DFT results

1. TaLaBa2O6 in R-3, biaxially strained by +4.5% in the (0001) plane: PET-OMAD-S (machine-learned potential) strain energy 41.87 meV atom⁻¹, average in-plane stress (tensile positive) 8.686 GPa
2. GaCuBr4 in C2/m, under uniaxial strain of -1% in the [010] direction: SevenNet-l3i5+D3(BJ) (machine-learned potential) strain energy 0.303 meV atom⁻¹, uniaxial tensile stress (negative in compression) -0.415 GPa
3. Al4In3P3As4 in R3m, uniaxial ε_[0001] = +1.6%, ε_⊥ = 0: LDA (remark: doubtful: it includes the strain energy of another functional's geometry) strain energy 5.957 meV atom⁻¹
4. SiGe in I-4m2, biaxially strained by -1.6% in the (001) plane: PET-OMAD-S (machine-learned potential) strain energy 4.410 meV atom⁻¹, average in-plane stress (tensile positive) -2.131 GPa
5. Al2In3As2Sb3 in Imm2, biaxially strained by -2.25% in the (001) plane: MACE-MPA-0 (machine-learned potential) strain energy 5.559 meV atom⁻¹, average in-plane stress (tensile positive) -1.300 GPa
6. ZnGeO3 in C2/c, uniaxial ε_[001] = +3.6%, ε_⊥ = 0: PBE strain energy 6.690 meV atom⁻¹, uniaxial tensile stress (negative in compression) 5.002 GPa
7. GeSi3C4 in P3m1, biaxially strained by -0.75% in the (0001) plane: PET-MAD-S 1.6 (machine-learned potential) strain energy 2.110 meV atom⁻¹, average in-plane stress (tensile positive) -4.256 GPa
8. SnSi5C6 in P3m1, -4.5% uniaxial strain along [0001], other dimensions held: PBEsol strain energy 37.57 meV atom⁻¹, uniaxial tensile stress (negative in compression) -24.51 GPa
9. Ni3Co3Mn2 in Pmm2, [100]–[001] shear strain: +6.75%: PET-OMat-S (machine-learned potential) strain energy 20.58 meV atom⁻¹, shear component of the stress tensor 8.761 GPa
10. Sc2H3P3O9 in P63/m, biaxially strained by +1.2% in the (0001) plane: PBE strain energy 0.383 meV atom⁻¹, average in-plane stress (tensile positive) 0.399 GPa
11. alpha-SnCsI3, under uniaxial strain of +0.8% in the [001] direction: r2SCAN strain energy 0.386 meV atom⁻¹, uniaxial tensile stress (negative in compression) 0.311 GPa
12. SnSi3C2Ge2 in Pm, +2.4% shear strain between [001] and [010]: PET-MAD-S 1.6 (machine-learned potential) strain energy 1.783 meV atom⁻¹, shear component of the stress tensor 1.494 GPa
13. half-Heusler CoTiSb, under uniaxial strain of +2.4% in the [110] direction: PBEsol strain energy 5.782 meV atom⁻¹, uniaxial tensile stress (negative in compression) 4.710 GPa
14. Cu2CdSnO4 in P-3m1, +0.8% biaxial strain in the (11-20) plane: r2SCAN strain energy 1.079 meV atom⁻¹, average in-plane stress (tensile positive) 1.631 GPa
15. β-AuTi3, biaxially strained by -0.8% in the (001) plane: PET-MAD-S 1.6 (machine-learned potential) strain energy 1.839 meV atom⁻¹, average in-plane stress (tensile positive) -2.222 GPa
16. Nb2ZrHfO8 in P-4m2, biaxially strained by -2% in the (001) plane: PBE strain energy 16.49 meV atom⁻¹, average in-plane stress (tensile positive) -11.76 GPa
17. Co5Ir in Amm2, biaxially strained by +2% in the (100) plane: SevenNet-l3i5 (machine-learned potential) strain energy 10.54 meV atom⁻¹, average in-plane stress (tensile positive) 6.791 GPa
18. In2PSb in P3m1, biaxially strained by -1.2% in the (10-10) plane: PBEsol strain energy 3.021 meV atom⁻¹, average in-plane stress (tensile positive) -1.179 GPa
19. HfSnS2Se2, sheet, -1.5% uniaxial strain in its plane, at right angles to a shortest lattice vector: PBE strain energy 1.697 meV atom⁻¹, σ_2D (uniaxial, tensile positive) -0.834 N/m
20. sibirskite (CaHBO3), biaxially strained by +1% in the (001) plane: MACE-MPA-0 (machine-learned potential) strain energy 0.806 meV atom⁻¹, average in-plane stress (tensile positive) 1.151 GPa
21. Mo5WN6 in P-3m1, [0001]–[11-20] shear strain: +2.25%: PET-OMAD-S (machine-learned potential) strain energy 4.545 meV atom⁻¹, shear component of the stress tensor 6.553 GPa
22. TiVO4 in Pmc21, -1% biaxial strain in the (001) plane: MACE-MPA-0 (machine-learned potential) strain energy 1.637 meV atom⁻¹, average in-plane stress (tensile positive) -1.376 GPa
23. W2MoGe3Si3 in Cm, -0.75% uniaxial strain along [001]: SevenNet-0 (machine-learned potential) strain energy 0.388 meV atom⁻¹, uniaxial tensile stress (negative in compression) -1.171 GPa
24. fcc Ni, under uniaxial strain of +0.8% in the [001] direction: MACE-MPA-0 (machine-learned potential) strain energy 0.340 meV atom⁻¹, uniaxial tensile stress (negative in compression) 1.262 GPa